Formula	Symmetry	Case	Functional	Remark	WF [eV]
(110) Al4CuNi2Pt surface	P4mm	8.2-Å-thick slab	DFT (PBEsol)	-	4.76
(111) Bi3Ba surface	Pm-3m	11.7-Å-thick slab	HSE06 hybrid DFT	-	3.17
(001) Bi2HgSn2 surface	P-1	23.0-Å-thick slab	DFT (PBEsol)	-	4.11
(001) Ga2In2La3 surface	C2/m	7.8-Å-thick slab	DFT (PBEsol)	-	3.22
YNi2Zn	Pmma	(001) surface, 19.6 Å film	DFT-LDA	-	3.65
(100) Au2RhY surface	I4/mmm	8.0-Å-thick slab	HSE06 hybrid DFT	-	3.88
(101) PdRh4Ta5 surface	P4/mmm	11.2-Å-thick slab	DFT (PBEsol)	-	4.23
(111) GaRh3 surface	Pm-3m	8.8-Å-thick slab	DFT-LDA	-	5.25
YPt2Cu	I4/mmm	(100) surface, 6.1 Å film	r2SCAN+SOC	-	3.77
(100) Ni4YSb2 surface	P4_2/mnm	7.4-Å-thick slab	optPBE-vdW	-	4.62
SmAgPb	P63mc	(10-10) surface, 4.2 Å film	DFT (PBEsol)	-	3.96
(110) AlZnRhIr surface	F-43m	8.4-Å-thick slab	DFT (PBEsol)	-	4.89
(100) InZrTe surface	I4/mmm	8.0-Å-thick slab	DFT (PBEsol)	-	4.36
(110) CoCrTi2 surface	Fm-3m	4.2-Å-thick slab	DFT (PBEsol)	-	4.34
(010) Ni2Ti4P3 surface	Amm2	21.4-Å-thick slab	HSE06 hybrid DFT	doubtful: the smearing may have much effect on the result	3.57
(11-20) AlSr surface	R-3m	11.2-Å-thick slab	HSE06 hybrid DFT	-	3.14
layered LiMoO2	R-3m	(10-10) surface, 6.4 Å film	r2SCAN meta-GGA	-	3.96
Ni3Pt4Ta2	-	(001) surface slab, thickness t ≈ 8 Å (ordered-cell indices)	DFT (PBEsol)	-	4.97
(100) PdTa5 surface	Cmmm	4.6-Å-thick slab	DFT (PBEsol)	-	4.56
(100) SnScBa surface	P4/nmm	12.4-Å-thick slab	DFT (PBEsol)	-	3.05
(100) Ni2LaSi2 surface	P4/nmm	4.0-Å-thick slab	r2SCAN meta-GGA	-	3.61
(100) Cr3WV2 surface	Cmmm	6.2-Å-thick slab	HSEsol	-	4.99
(001) Co4MnGe6 surface	I-42m	4.3-Å-thick slab	PBEsol+SOC	-	4.94
Ga2Ag3	-	(0001) surface slab, ~11 Å thick, outermost Ga replaced by In	DFT (PBEsol)	-	3.98